formula	symmetry	system	method	remark	highest zone-center phonon [cm⁻¹]
zinc silicate-III	-	+1.5% shear, axes [001] and [010]	r2SCAN	without LO-TO splitting	1026
trigonal Sn₂Sc₂Te₅ (tin scandium telluride)	No. 164	-	r²SCAN+rVV10	without LO-TO splitting	233